Within r²SCAN-L, orthorhombic Fe2Pd3Pt2Ni (space group Pmm2, No. 25) (remark: doubtful) is found to have a N(E) within ~0.2 eV of EF of 0.830 states/eV per atom.
MnFe3Co3 (space group Fmm2) (+1.2% uniaxial strain along [010]) was studied in DFT-r2SCAN, where its N(E) within ~0.2 eV of EF equals 0.543 states/eV per atom, its spin polarisation near the Fermi level equals -43.82 %, its highest spin moment of any atom equals 3.360 μ_B, its E(ε) − E(0) equals 1.433 meV/atom and its uniaxial stress (+ tensile, − compressive) equals 3.077 GPa.
Within DFT (LDA), orthorhombic YCo (space group Cmcm, No. 63) (uniaxial strain ε = -3% along [100]) is found to have a N(E) within ~0.2 eV of EF of 0.996 states/eV per atom and a Fermi velocity averaged over the Fermi surface of 1.727 10⁵ m/s.
orthorhombic TiTaIrNi5 (space group Pmm2, No. 25) was studied in DFT-PBEsol (remark: doubtful), where its N(E) within ~0.2 eV of EF equals 0.379 states/eV per atom.
Within DFT-HSE06, tetragonal BaSrTa2O6 (space group P4/mmm, No. 123) is found to have a N(E) within ~0.2 eV of EF of 0.176 states/eV per atom.
Within optB86b-vdW, orthorhombic Ta4IrCu3 (space group Pmmm, No. 47) (uniaxial strain ε = +2.25% along [010]) is found to have a N(E) within ~0.2 eV of EF of 0.742 states/eV per atom.
hexagonal TiNiGe (space group P-62m, No. 189) (-0.8% biaxial strain parallel to (10-10)) was studied in DFT-PBEsol, where its N(E) within ~0.2 eV of EF equals 0.648 states/eV per atom, its E(ε) − E(0) equals 1.531 meV/atom and its average in-plane stress (tensile positive) equals -2.307 GPa.
Within MN15-L, monoclinic FePd2Ni (space group P2/m, No. 10) (pressurized to 12 GPa) is found to have a N(E) within ~0.2 eV of EF of 0.743 states/eV per atom, a Fermi velocity averaged over the Fermi surface of 3.823 10⁵ m/s, a spin polarisation near the Fermi level of -68.04 % and a highest spin moment of any atom of 3.380 μ_B.
rhombohedral Ti2Se3 (space group R-3m, No. 166) was studied in r²SCAN+rVV10, where its N(E) within ~0.2 eV of EF equals 0.813 states/eV per atom.
Within DFT (LDA), cubic MoGa6 (space group Fm-3m, No. 225) is found to have a N(E) within ~0.2 eV of EF of 0.826 states/eV per atom.
rhombohedral Sc2BiS (space group R-3m, No. 166) was studied in optB88-vdW, where its N(E) within ~0.2 eV of EF equals 0.577 states/eV per atom and its Fermi velocity averaged over the Fermi surface equals 4.031 10⁵ m/s.
monoclinic WPd6Au2 (space group C2/m, No. 12) was studied in DFT-PBEsol, where its N(E) within ~0.2 eV of EF equals 0.797 states/eV per atom.